First-principles data

crystal & space group & system & observed & theory & E_vac − E_CBM [eV] \\
\hline
Ga₅P₃As₂ & R3m & (11-20) surface plane, 4.0 Å thick & - & LDA & 3.87 \\
alpha-V₂O₅ & - & (010) surface plane, 17.3 Å thick & V2O5 (Pmmn): electron affinity 6.46 eV & PBEsol & 5.67 \\